an O vacancy holding two H in amorphous InGaZnO4, mean over sites
functional: r2SCAN + transition-state theory
remark: a learned potential made the glass; not checked against measurements
log10 of the lowest-barrier hop rate per second, two H on metals → one H on metal + hydroxyl, charge 0, 100 °C: -1.8
log10 of the lowest-barrier hop rate per second, two H on metals → one H on metal + hydroxyl, charge 0, 250 °C: 2.5